Simulation summary

Al3PtNi2 in P3m1
functional: PBEsol+DMFT
largest screened d-shell local moment in the paramagnetic phase: 0.096 μB
largest equal-time local magnetic moment of any d shell: 0.985 μB
quasiparticle mass enhancement factor m*/mb: 1.211

Zr2NiAs2 in P63/mmc
functional: PBEsol+DMFT
largest screened d-shell local moment in the paramagnetic phase: 0.014 μB
largest equal-time local magnetic moment of any d shell: 0.953 μB
quasiparticle mass enhancement factor m*/mb: 1.028

MnB4 in Pnnm, +2.25% uniaxial strain along [100]
functional: PBEsol+DMFT
largest screened d-shell local moment in the paramagnetic phase: 0.425 μB
largest equal-time local magnetic moment of any d shell: 1.800 μB
quasiparticle mass enhancement factor m*/mb: 1.750

Ni3GeTe4 in I-42m
functional: PBEsol+DMFT
largest screened d-shell local moment in the paramagnetic phase: 0.163 μB
largest equal-time local magnetic moment of any d shell: 0.989 μB
quasiparticle mass enhancement factor m*/mb: 1.542